Calculated properties

| Crystal | Space group | System | Theory | Remark | Result |
|---|---|---|---|---|---|
| loss of one F atom from adsorbed SiF2I2 to the surface, forming SiFI2* and F*, on Si-terminated NiSi2(111) | - | - | r2SCAN+rVV10//rev-vdW-DF2 | not checked against measurements | reaction energy (each species adsorbed separately) -0.97 eV |
| C | Fd-3m | uniaxial deformation normal to the (111) planes, Poisson effect suppressed | r²SCAN | - | stiffness of the softest long-wavelength acoustic wave (at 12% tensile strain) 125.6 GPa |
| H interstitial in amorphous In-Ga-O (In:Ga = 3:1) | - | charge state +1, present as –OH, cation shell of O: Ga (2.08 Å), In (2.14 Å), Ga (2.16 Å), second O neighbor of H at 1.87 Å | r²SCAN | a learned potential made the glass; this method's wavenumbers just missed their lab check | harmonic O-H stretch wavenumber 3218 cm-1; O-H bond length 0.992 Å; Bader charge of H 0.62 e |
| wurtzite GaN | - | In_{Ga}–H_{i} complex, charge +1, Cs symmetry, local vibrational mode: the 2nd highest of 6, a bend or wag of H across its bond to N | r²SCAN | - | harmonic wavenumber 915 cm-1 |
| c-Si | - | C_{Si}–S_{Si} complex, charge +1, spin 1/2, about C3v symmetry, nucleus: Si with 4 Si at 2.35 to 2.36 Å, 4.01 Å from the atom with the most spin, mean of 3 alike | DD-PBE0 on HSE06 geometries | sensitive to the k-mesh; the isotropic part lacks core polarization | isotropic ²⁹Si hyperfine coupling a 3.81 MHz; axial ²⁹Si hyperfine coupling b (A∥ = a + 2b) -0.63 MHz |
| a-HfO2 with an OH site density of 6.7 sites/nm² | - | reaction O-H* + HfCpCl3 → O-Hf(C5H5)Cl2* + HCl (HfCpCl3 = trichloro(cyclopentadienyl)hafnium) at a full inhibitor layer of (dimethylamino)trimethylsilane (bound by SiMe3(NMe2) + H* → SiC3H9* + C2H7N; 2.5 per nm²), in-plane cell area 1.19 nm² | r2SCAN+rVV10 | not checked against measurements; from a constrained structure, not a true saddle; one patch of a glass that a learned potential made | transition-state energy (relative to the separated reactants) 0.73 eV; activation barrier (from the adsorbed state) 1.48 eV; shift of the transition-state energy by the inhibitor (inhibited less uninhibited surface, each at its best site) 1.93 eV |
| In-Ga-Zn oxide (amorphous, 1:1:4 metal atomic ratio) | - | Zn atom (bonded to 5 O at 1.96 to 2.18 Å), sample 4, generated by quenching, no defect introduced | r2SCAN with semicore states | such values missed their lab check; a learned potential made the glass | quadrupole coupling C_Q of ⁶⁷Zn -18.9 MHz |
| wurtzite AlN | - | point defect H_{i}, BTE-RTA, T = 300 K, q = -1, n_def = 1e20 cm⁻³, carrier-phonon scattering not included | r2SCAN + T-matrix and Boltzmann transport | this method missed its lab check on dopants that give free carriers; the defect's scattering is probably a little low | phonon frequency (below which 50% of the heat is carried) 4.5 THz; phonon mean free path (below which 50% of the heat is carried) 370 nm |
| gaseous LaCl2I | - | name: dichloroiodolanthanum | binary-encounter-Bethe (BEB) theory on Hartree-Fock orbitals with an ωB97M-V threshold | not checked against measurements; Hartree-Fock's electronic state may differ from DFT's | total electron-impact ionization cross section at 70 eV 16.2 Å²; total electron-impact ionization cross section at 100 eV 15.2 Å²; total electron-impact ionization cross section at 200 eV 11.4 Å²; total electron-impact ionization cross section at 500 eV 6.43 Å²; total electron-impact ionization cross section at 1000 eV 3.83 Å² |
| alpha-quartz SiO2 | P3221 | C on Si's site next to C on Si's site, charge +1, spin 1/2, about C1 symmetry, nucleus: Si with 4 O at 1.61 Å, 4.11 Å from the atom with the most spin | PBEsol on HSE06 geometries | - | net spin on the atom (in its Voronoi cell) 0.001 electrons |
| clean (0001) facet of Ru | - | dichlorobis(cyclopentadienyl)hafnium adsorbed on a full inhibitor layer of bis(dimethylamino)dimethylsilane (bound by SiMe2(NMe2)2 → SiC6H17N2* + ½ H2; 1.9 per nm²), less one molecule per cell,, in-plane cell area 1.57 nm² | transition-state theory on rev-vdW-DF2//r2SCAN+rVV10 | not checked against measurements; with estimated vibrations | Arrhenius activation energy of molecular desorption (250 °C) 1.09 eV; log10 of the rate constant of molecular desorption in s⁻¹ (150 °C) 6.1; log10 of the rate constant of molecular desorption in s⁻¹ (250 °C) 8.6; log10 of the rate constant of molecular desorption in s⁻¹ (350 °C) 10.3 |
| SiH3SiH2SiH2(a) → SiH3SiH2(a) + SiH2(a), NiSi(111), Ni/Si termination | - | - | rev-vdW-DF2 | the surface itself rearranges | Si-Si distance in the transition state (breaking bond) 3.01 Å; magnitude of the transition state's imaginary frequency (rigid slab) 64 cm-1; net Bader charge on the adsorbate in the transition state 0.30 e; zero-point correction to the forward barrier -0.04 eV |
| Pt6/Cu(111) | - | most stable cluster geometry obtained, surface reaction not included | GGA-PBEsol | the same calculation in r2SCAN+rVV10 missed its lab check; a larger cell may hold a lower, longer shape | binding energy per atom against isolated adatoms (positive if bound) 0.79 eV; energy to detach one atom as an isolated adatom 1.50 eV; energy per atom relative to the bulk metal 0.70 eV; energy to split into adsorbed clusters of 4 and 2 atoms 2.09 eV; energy to split into adsorbed clusters of 3 and 3 atoms 1.81 eV |
| V_O–N complex near the a-HfO2/a-InGaZn4O7 interface | - | d_int = 0.9 Å (in a-InGaZn4O7, from interface #2) | HSE | one site in one model; not checked against measurements | binding energy (positive if bound) relative to a free N atom (charge 0 before and after) 3.64 eV; binding energy (positive if bound) relative to a free N atom (Fermi level at the CBM of amorphous InGaZn4O7) 4.59 eV |
| Pca21-phase ZrO2 doped with 6.25% Al and 3.12% Ge (cation-site basis) and containing 1.56% compensating O vacancies (O-site basis) | - | unstressed, one Zr29Al2GeO63 SQS, +P to −P along the lowest unconstrained path located, 32 f.u. switched | r2SCAN+rVV10 | not checked against measurements; the polar phase is strongly distorted; may be too low | switching barrier 78.1 meV per formula unit |
| the gas-phase ligand exchange SiH(CH3)3 + BH3 → SiH2(CH3)2 + BH2CH3 | - | - | r2SCAN-D4//ωB97X-D3(BJ) | not checked against measurements | activation enthalpy at 298 K (from separated reactants, singlet path) 35.1 kJ/mol |
| the reaction CH3C* → CH2C* + H* on Al-terminated RuAl(100) | - | - | r2SCAN+rVV10//rev-vdW-DF2 | not checked against measurements | reaction energy (each species adsorbed separately) 0.22 eV |
| CuAu-ordered GaAlAs2 | P-4m2 | point defect H_{As}, atomically ordered alloy, each species in equilibrium with its pure elemental phase | r2SCAN with HSE06 band edges | not checked against measurements | formation energy with Fermi level in mid gap 3.41 eV; most stable charge with Fermi level in mid gap 0.00 e |
| gaseous AsFCl2 | - | name: dichlorofluoroarsine | ωB97M-V//ωB97X-D3(BJ) | - | Cl 3p share of the orbital emptied by vertical ionization 55 %; As 4p share of the orbital emptied by vertical ionization 20 %; As 4s share of the orbital emptied by vertical ionization 16 %; F 2p share of the orbital emptied by vertical ionization 7 %; root-mean-square radius of the orbital emptied by vertical ionization 2.0 Å |
| surface reaction Si3H8* → SiH3SiH2SiH2* + H* on the Si-terminated IrSi(011) surface (axes b < a < c) | - | - | rev-vdW-DF2 | this method missed its lab check; it probably has a faster way to split; no saddle was found on the path; the top lies below the separated reactants or products | energy of the proposed path's top above the adsorbed reactant -0.01 eV; energy of the proposed path's top relative to the gas-phase reactant -0.60 eV |
| dissociative attachment (e + AlBr → Al⁻ + Br, gas phase) | - | - | B2GP-PLYP-D3(BJ)//ωB97X-D3(BJ) | not checked against measurements | thermochemical threshold energy at 0 K 4.18 eV |
| glassy InGaZnO4 | - | In atom (with a share of the trapped electrons; neighbours O at 2.17, 2.28 and 2.34 Å; nearest metal In at 2.97 Å; 3.02 Å from the defect) at interstitial H (charge -1; as a hydroxyl; nearest metals Ga at 2.5 Å, Ga at 2.5 Å, Ga at 2.8 Å, Ga at 2.9 Å and In at 3.0 Å) | HSE06 on r2SCAN geometries | such values missed their lab check, which had only other elements; a learned potential made the glass; metals trap two of the electrons, and in HSE06 such forms are almost never as stable as charge +1; includes a lasting rearrangement of the glass | quadrupole coupling C_Q of ¹¹⁵In -357 MHz; field-gradient asymmetry η 0.61 |
| clean CoSi2(111) surface with Si–Co–Si trilayer termination | - | O atom (bonded to S) of intact adsorbed SOCl2, surface concentration Γ = 0.91 nm⁻² | r2SCAN ΔSCF on r2SCAN+rVV10 geometries | not checked against measurements; at best metastable, as a reacted form is lower | core-level O 1s binding-energy shift (relative to O bonded to S in gaseous SOCl2, after adding the adsorbate-free surface's work function) -3.20 eV; initial-state part of the O 1s shift (relative to O bonded to S in gaseous SOCl2, after adding the adsorbate-free surface's work function) -0.44 eV; final-state (screening) part of the O 1s shift (relative to O bonded to S in gaseous SOCl2, after adding the adsorbate-free surface's work function) -2.76 eV |
| reaction Rh(cyclo[CCH2CH2CHCHCH2CH2CH])(EtCp)* → Rh(EtCp)* + cyclo[CCH2CH2CHCHCH2CH2CH]* on Rh(211) | - | - | harmonic transition-state theory on optB88-vdW//rev-vdW-DF2 | the same calculation in rev-vdW-DF2 missed its lab check on barriers; the saddle is mainly another motion than the bond's breaking | log10 of the forward rate constant in s⁻¹ (200 °C) 9.3; log10 of the forward rate constant in s⁻¹ (300 °C) 9.9; log10 of the forward rate constant in s⁻¹ (400 °C) 10.3; log10 of the backward rate constant in s⁻¹ (300 °C, per site at unit coverages) -1.4 |
| single Li atom on freestanding graphene with a four-atom vacancy (one C atom and its three neighbours missing) | - | - | RPBE on r2SCAN+rVV10 geometries | the same calculation in r2SCAN+rVV10 missed its lab check | binding energy (at its deepest site, against the free atom, positive if bound) 2.46 eV; energy relative to the free atom (at the transition state for passing through) -2.33 eV; energy relative to an adatom on the pristine sheet (at its deepest site) -1.43 eV; energy relative to an adatom on the pristine sheet (at the transition state for passing through) -1.30 eV |
| gas-phase dissociative ionization e⁻ + nPrSH → CH3CH2CHSH⁺ + H + 2 e⁻ | - | parent molecule: 1-propanethiol | CCSD(T)//ωB97X-D3(BJ) | not checked against measurements | thermochemical threshold energy at 0 K 10.75 eV |
| alpha-TeO2 | P41212 | point defect Y_{Te} | HSE | this charge state isn't settled | distance from the Y atom to its nearest neighbour, O (charge +3) 2.20 Å; displacement of the Y atom from the lattice site (charge +3) 1.05 Å; distance from the Y atom to its nearest neighbour, O (charge +2) 2.22 Å; displacement of the Y atom from the lattice site (charge +2) 0.90 Å; distance from the Y atom to its nearest neighbour, O (charge -1) 2.17 Å; displacement of the Y atom from the lattice site (charge -1) 0.36 Å |
| hydroxylated bixbyite In2O3(111), with 3.4 bridging OH per nm² | - | band of the In-O stretch of OH bonded to Hf and In (mixed with the skeletal bend at Hf bonded to three Cl and two O; skeletal bend at OH bonded to three In; one mode per cell) at the reacting site after the step O-H* + HfCl4 → O-HfCl3* + HCl, 1.8 nm² cell | r2SCAN+rVV10 | the product may have lower forms | mean length of the stretching bonds 2.178 Å; Cartesian force constant between the bond's two atoms (along the bond) 5.6 eV/Å² |
| monoclinic (P21/c) HfO2 with Er on 6.25% of the cation sites and compensating vacancies on 1.56% of the O sites | - | stress-free, one quasi-random Hf30Er2O63 cell | LDA | not checked against measurements; 4f levels left out | theoretical band gap (counting any defect levels) 3.69 eV |
| SrTiO3 with the perovskite structure | - | C2/m structure, constrained to the LaNiO3 lattice in the (111) film plane | HSE06 on r2SCAN+rVV10 geometries | not checked against measurements | theoretical band gap 3.47 eV |
| a shorted capacitor of wurtzite AlN (0001) between Ti-ended TiN(111) electrodes | - | 8 cation planes thick, rock-salt TiN strained to fit the film, abrupt single-domain model, planes counted from the interface that the polarization points away from | r2SCAN+rVV10 | not checked against measurements | mean cation Bader charge in cation plane 7 2.40 e; mean cation Bader charge in cation plane 8 1.46 e |
| gas-phase dissociative electron attachment e⁻ + HfMeF → HfF⁻ + CH3 | - | - | ωB97M-V//ωB97X-D3(BJ) | not checked against measurements; the spin-orbit correction may lower a closed shell slightly too much | thermochemical threshold energy at 0 K 2.93 eV |